formula  system  functional  remark  result
Ga2O3 with an amorphous structure  Ga atom (bonded to 5 O at 1.87 to 1.98 Å) (the lower in coupling of 2 such), pristine, quenched model 6  r²SCAN with semicore states  such values missed their lab check; a learned potential made the glass  ⁷¹Ga C_Q -16.1 MHz
In-Ga-O in the amorphous phase (In:Ga at. ratio 1:5)  Ga atom (bonded to 5 O; 3.92 Å from the defect) at interstitial H (charge +1; as a hydroxyl; nearest metals Ga at 2.3 Å, Ga at 2.5 Å, Ga at 2.5 Å, Ga at 2.7 Å and Ga at 3.2 Å)  HSE06 on r²SCAN geometries  such values missed their lab check; a learned potential made the glass; the sign means little, as η is near 1  ⁷¹Ga C_Q -8.0 MHz
In-Ga-O in the amorphous phase (In:Ga at. ratio 1:2)  Ga atom (bonded to 4 O; 3.13 Å from the defect) at an O vacancy holding two H (charge 0; as two H on metals; the missing O was bonded to 1 In and 2 Ga; nearest metals Ga at 2.0 Å, Ga at 2.2 Å, In at 2.3 Å, Ga at 2.8 Å and Ga at 3.5 Å)  HSE06 on r²SCAN geometries  such values missed their lab check; a learned potential made the glass  ⁷¹Ga C_Q 26.4 MHz
Ga-Zn-O in the amorphous phase (Ga:Zn at. ratio 2:1)  Ga atom (bonded to 4 O; to 5 O without the defect; 2.61 Å from the defect) at interstitial H (charge -1; as H on metal; nearest metals Ga at 1.5 Å, Ga at 2.6 Å, Ga at 2.8 Å, Ga at 3.1 Å and Zn at 3.1 Å)  DFT (r2SCAN)  such values missed their lab check; a learned potential made the glass; usually not the lowest form at this charge; includes a lasting rearrangement of the glass  ⁷¹Ga C_Q -17.2 MHz; electric-field-gradient (EFG) asymmetry η 0.83